formula & symmetry & theory & crystallographic density D_x [g cm⁻³] & energy above the lowest-energy combination of other phases [meV/atom] & atomisation energy per atom [eV/atom] \\
\hline
MgCdP4 & Pc & r2SCAN+rVV10 & 3.14 & 38 & 3.21 \\
HfTe2O6 & C2/m & r²SCAN & 6.31 & 109 & 4.99 \\